DFT results

| crystal | symmetry | case | method | remark | result |
|---|---|---|---|---|---|
| CsCl-type CoAl | - | (110) surface plane, 10.0 Å thick film | LDA (VWN) | - | average DOS within approximately ±0.2 eV of the Fermi level 0.595 states/eV per atom |
| tetragonal WMoCuAl5 | P4/mmm, no. 123 | Ge on the Al site (next to 6 Al, 2 Cu, 2 Mo and 2 W), 20% Ge-doped | PBEsol | doubtful | average DOS within approximately ±0.4 eV of the Fermi level 0.391 states/eV per atom |
| NbWTe3Se | - | isolated sheet | r2SCAN | doubtful: it includes the strain energy of another functional's geometry | E_mix (reference: NbWSe4 and NbWTe4 sheets of the same type) 22.97 meV per atom |
| orthorhombic ZnGeN2 | Pna21, no. 33 | (100) surface plane, 5.4 Å thick film | PET-OMat-S (machine-learned potential) | - | E_surf 1.3 J/m² |
| rhombohedral GeSb2SeTe3 | R3m, no. 160 | - | rev-vdW-DF2 | - | formation energy per atom -0.2 eV/atom |
| hexagonal MoRu | P-6m2, no. 187 | (11-20) surface plane, 4.1 Å thick film | r2SCAN | - | E_surf 2.8 J/m² |
| cubic LiPdGa2 | Fm-3m, no. 225 | Co on the Pd site, 1 out of 8 | PBEsol | - | a-axis lattice constant 6.063 Å; avg. dopant–NN distance (8 neighbors) 2.520 Å; change in average atomic volume -1.606 % |
| Ga3AlSb4 | P3m1 | (11-20) surface, 6.5 Å film | PBEsol | - | E_vac − E_VBM 5.0 eV |